PBE predicts that an isolated sheet of MoS2 has an electron affinity χ of 4.20 eV.